polar Pca2₁ Hf₀.₅Zr₀.₅O₂ with cation-site fractions of 3.12% Sr and 6.25% Ta, zero external stress, one special quasi-random Zr₁₅Hf₁₄Ta₂SrO₆₄ cell, domain-wall-free switching with interchange of the spacer and polar layers
functional: r2SCAN
remark: not checked against measurements
energy barrier to polarisation reversal, ΔEb: 52.3 meV per formula unit
relative energy of the reversed state (initial state = 0, dopants not redistributed): 0.2 meV per formula unit
switched charge density along c divided by two (Ps): 51.7 μC cm⁻²

Hf₀.₅Zr₀.₅O₂ (polar orthorhombic Pca2₁) doped with Ba on 6.25% of the cation sublattice and charge-balanced by vacancies on 3.12% of O sites, film orientation (111), +2% biaxial strain, single quasi-random Hf₁₅Zr₁₅Ba₂O₆₂ supercell, lowest unconstrained path located for switching 32 formula units
functional: HSE06 on r²SCAN+rVV10 geometries
remark: not checked against measurements; the polar phase is strongly distorted; may be too low
energy barrier to polarisation reversal, ΔEb: 42.2 meV per formula unit

polar Pca2₁ HfO₂ with cation-site fractions of 9.38% Y and 9.38% V, fully relaxed, one Hf₂₆Y₃V₃O₆₄ SQS, uniform switching through the tetragonal P4_2/nmc structure
functional: PBEsol
remark: not checked against measurements
energy barrier to polarisation reversal, ΔEb: 42.9 meV per formula unit
relative energy of the reversed state (initial state = 0, dopants not redistributed): 7.4 meV per formula unit
switched charge density along c divided by two (Ps): 41.7 μC cm⁻²

polar Pca2₁ HfO₂ with cation-site fractions of 6.25% Al and 6.25% Ta, film orientation (001), -2% biaxial strain, single quasi-random Hf₂₈Al₂Ta₂O₆₄ supercell, lowest unconstrained path located for switching 32 formula units
functional: HSE06 on r²SCAN+rVV10 geometries
remark: not checked against measurements; the path passes a structure below both polar states
energy barrier to polarisation reversal, ΔEb: 38.9 meV per formula unit

wurtzite AlN alloyed with Mg and Sn at 8.33% and 8.33% of the cation sites, respectively, no applied stress, one quasirandom Al₄₀Mg₄Sn₄N₄₈ supercell, single-domain homogeneous reversal by way of the h-BN-type structure
functional: HSE06 on r²SCAN+rVV10 geometries
remark: not checked against measurements
energy barrier to polarisation reversal, ΔEb: 216.4 meV per formula unit

polar orthorhombic (Pca21) Hf0.5Zr0.5O2 with uncompensated vacancies on 1.56% of the O sites, (111) film at +2% biaxial strain, one quasi-random Hf16Zr16O63 cell, uniform polarization reversal with the polar and spacer layers swapping roles
functional: PBEsol
remark: not checked against measurements; another path to the same state is lower
energy barrier to polarisation reversal, ΔEb: 79.6 meV per formula unit

chromium-doped wurtzite GaN (25% of cation sites), zero external stress, single Ga₃₆Cr₁₂N₄₈ SQS cell, lowest-lying free (unconstrained) switching path found, 48-f.u. cell
functional: LDA
remark: not checked against measurements; a structure has almost no gap, so the k-mesh may be too coarse; a structure wasn't relaxed in its final electronic state; an electronic state is unsure
energy barrier to polarisation reversal, ΔEb: 86.9 meV per formula unit

wurtzite AlN with Zn on 16.7% of the cation sites and Hf on 16.7% of the cation sites, (0001) film at -3% biaxial strain, one quasi-random Al32Zn8Hf8N48 cell, uniform polarization reversal through the layered hexagonal structure
functional: r2SCAN
remark: not checked against measurements
energy barrier to polarisation reversal, ΔEb: 517.3 meV per formula unit
relative energy of the reversed state (initial state = 0, dopants not redistributed): -8.0 meV per formula unit
switched charge density along c divided by two (Ps): 136.9 μC cm⁻²

wurtzite GaN alloyed with Mg and W at 12.5% and 4.17% of the cation sites, respectively, no applied stress, one quasirandom Ga₄₀Mg₆W₂N₄₈ supercell, single-domain homogeneous reversal by way of the h-BN-type structure
functional: PBEsol
remark: not checked against measurements
energy barrier to polarisation reversal, ΔEb: 314.7 meV per formula unit
relative energy of the reversed state (initial state = 0, dopants not redistributed): 5.4 meV per formula unit
switched charge density along c divided by two (Ps): 129.3 μC cm⁻²

wurtzite AlN alloyed with Mg and Ti at 16.7% and 16.7% of the cation sites, respectively, film orientation (0001), -3% biaxial strain, single quasi-random Al₃₂Mg₈Ti₈N₄₈ supercell, lowest unconstrained path located for switching 48 formula units
functional: HSE06 on r²SCAN+rVV10 geometries
remark: not checked against measurements
energy barrier to polarisation reversal, ΔEb: 79.2 meV per formula unit

polar orthorhombic (Pca21) Hf0.5Zr0.5O2 with Al on 6.25% of the cation sites and Ta on 6.25% of the cation sites, (001) film at 0% biaxial strain, one quasi-random Hf14Zr14Al2Ta2O64 cell, uniform polarization reversal with the polar and spacer layers swapping roles
functional: LDA
remark: not checked against measurements
energy barrier to polarisation reversal, ΔEb: 52.7 meV per formula unit
relative energy of the reversed state (initial state = 0, dopants not redistributed): 9.4 meV per formula unit
switched charge density along c divided by two (Ps): 52.1 μC cm⁻²

Hf₀.₅Zr₀.₅O₂ (polar orthorhombic Pca2₁) doped with Be on 3.12% of the cation sublattice and charge-balanced by vacancies on 1.56% of O sites, film orientation (001), 0% biaxial strain, single quasi-random Zr₁₆Hf₁₅BeO₆₃ supercell, lowest unconstrained path located for switching 32 formula units
functional: r²SCAN+rVV10
remark: not checked against measurements
energy barrier to polarisation reversal, ΔEb: 29.1 meV per formula unit

polar orthorhombic (Pca21) Hf0.5Zr0.5O2 with Mg on 6.25% of the cation sites and compensating vacancies on 3.12% of the O sites, (001) film at -2% biaxial strain, one quasi-random Hf15Zr15Mg2O62 cell, uniform polarization reversal with oxygen crossing the cation planes, through Pbcm
functional: HSE06 on r²SCAN+rVV10 geometries
remark: not checked against measurements
energy barrier to polarisation reversal, ΔEb: 158.7 meV per formula unit

wurtzite GaN alloyed with Zn and Hf at 16.7% and 16.7% of the cation sites, respectively, film orientation (0001), -2% biaxial strain, single quasi-random Ga₃₂Zn₈Hf₈N₄₈ supercell, lowest unconstrained path located for switching 48 formula units
functional: r²SCAN+rVV10
remark: not checked against measurements
energy barrier to polarisation reversal, ΔEb: 105.8 meV per formula unit

polar orthorhombic (Pca21) HfO2 with N on 3.12% of the anion sites and H on 3.12% of the anion sites, stress-free, Hf32O60N2H2 cell, lowest unconstrained path found for polarization reversal in 32 formula units
functional: HSE06 on r²SCAN+rVV10 geometries
remark: not checked against measurements
energy barrier to polarisation reversal, ΔEb: 67.7 meV per formula unit

polar orthorhombic (Pca21) Hf0.5Zr0.5O2 with Sr on 3.12% of the cation sites and compensating vacancies on 1.56% of the O sites, (001) film at -2% biaxial strain, one quasi-random Zr16Hf15SrO63 cell, uniform polarization reversal through the tetragonal structure
functional: r2SCAN
remark: not checked against measurements
energy barrier to polarisation reversal, ΔEb: 57.6 meV per formula unit
relative energy of the reversed state (initial state = 0, dopants not redistributed): 34.6 meV per formula unit
switched charge density along c divided by two (Ps): 52.6 μC cm⁻²